Simulation summary

According to DFT (r2SCAN), In₂B₃AsSb₄ (R3m) has a DOS near E_F (about ±0.2 eV) of 0.143 states/eV per atom. At the DFT (PBEsol) level, Cd3Zn (Fm-3m) (remark: doubtful: the cell is unstable against strain in DFT) shows an elastic stiffness constant C11 of 36.27 GPa, an elastic stiffness constant C12 of 68.27 GPa and an elastic stiffness constant C44 of -6.39 GPa.